DFT results

1. bare Si(111), with adatoms and rest atoms (2×2), surface Si atom (bonded to 3 Si, and to C of the adsorbate; 0.2 Å above the adsorbate-free surface's top heavy atom) beside intact adsorbed aniline, coverage 0.65 per nm²: HSE06 ΔSCF on r²SCAN+rVV10 geometries (remark: the real surface's full reconstruction is left out) EB(Si 2p3/2) (adsorbate-free surface E_vac = 0, calibrated to one experimental line) 104.51 eV, Si 2p3/2 BE shift from the substrate signal 0.41 eV
2. bare NiSi(010), in the setting Pnma, whose b is the shortest axis, Si atom (in C3H9Si; bonded to 3 C, and to Si of the surface) of reacted SiMe3(NHSiMe3) (split into C3H9Si (on Si) and C3H10NSi (on Si)), coverage 0.44 per nm²: RPBE ΔSCF on r²SCAN+rVV10 geometries (remark: its lab check passed, but had no case like this; the thin slab distorts; the surface is metastable, as it has a lower form; other products may be lower) Si 2p3/2 BE (vs. EF, one-point calibration to experiment) 99.63 eV, Si 2p3/2 BE shift from the substrate signal -0.05 eV
3. bare (0001)-oriented β-Si3N4 surface, surface Si atom (bonded to 3 N, and to F of the adsorbate; 0.2 Å below the adsorbate-free surface's top heavy atom) beside the adsorbed product of the step WF5* → WF4* + F* (earlier: WF6 dissociates at its bond to F), adsorbate coverage of 0.67 per nm²: PBEsol ΔSCF on r²SCAN+rVV10 geometries (remark: its lab check passed, but had no case like this; the surface is metastable, as it has a lower form; the product may have lower forms) EB(Si 2p3/2) (adsorbate-free surface E_vac = 0, calibrated to one experimental line) 106.57 eV, Si 2p3/2 BE shift from the substrate signal -0.15 eV
4. hydroxylated (-111) face of monoclinic-phase HfO2 bearing 2.3 terminal and 2.3 bridging OH groups per square nanometer, Si atom (in I3Si; bonded to 3 I, and to O of the surface) of reacted SiI4 (split into I3Si (on Hf and O) and I (on Hf)), adsorbate coverage of 0.76 per nm²: HSE06 ΔSCF on r²SCAN+rVV10 geometries (remark: its lab check passed, but had no case like this; other products may be lower) EB(Si 2p3/2) (adsorbate-free surface E_vac = 0, calibrated to one experimental line) 107.94 eV
5. Cl/Si0.5Ge0.5(100)-(2×1) with two Cl per dimer, one on each atom, surface Si atom (bonded to Cl and Ge, and to 2 O of the adsorbate; 1.4 Å below the adsorbate-free surface's top heavy atom) beside reacted O2 (split into 2 × O (on Si)), adsorbate coverage of 0.82 per nm²: r²SCAN ΔSCF on r²SCAN+rVV10 geometries (remark: one random arrangement of the alloy; other products may be lower) EB(Si 2p3/2) (adsorbate-free surface E_vac = 0, calibrated to one experimental line) 107.60 eV, Si 2p3/2 BE shift from the substrate signal 2.29 eV, Si 2p3/2 BE shift from the substrate line (initial-state part only) 1.17 eV, Si 2p3/2 core-level shift from the substrate line (final-state part only) 1.12 eV
6. clean monoclinic ZrO2(-111) surface, Si atom (bonded to 3 H and N; one of 2 alike) of intact adsorbed trisilylamine, adsorbate coverage of 0.75 per nm²: r²SCAN ΔSCF on r²SCAN+rVV10 geometries (remark: its lab check passed, but had no case like this; at best metastable, as a reacted form is lower) EB(Si 2p3/2) (adsorbate-free surface E_vac = 0, calibrated to one experimental line) 105.91 eV